Mg2BrI3 (space group Pm), neutral I vacancy (site 1 of 3), 24-atom cell by SCAN+rVV10 => total magnetic moment per cell 0.999 Bohr magnetons, maximum local spin moment 0.042 Bohr magnetons